Simulation summary

We ran r²SCAN+U on CoO$_6$PtRh$_2$ [R3, No. 146] and found that its formation energy is -0.95 eV atom⁻¹.